crystal  symmetry  system  theory  result
Co₂₁Ge₂B₆  Fm3̄m  (111) face, 3 Co termination above 3 Co and 3 B  r²SCAN  moment within spheres of topmost atoms (Co) 1.41 μB
double perovskite NaBa₂OsO₆  -  (100) face, half a layer of Ba termination above O  r²SCAN  moment within spheres of topmost atoms (Os) 0.38 μB
BaGdAuSe3  Cmcm  (010) surface, ending in half a plane of Ba over 2 Se  r2SCAN+rVV10  moment within spheres of topmost atoms (Gd) 6.98 μB
GdH₂  Fm3̄m  (110) face, GdH₂ termination above GdH₂  r²SCAN  moment within spheres of topmost atoms (Gd) 6.91 μB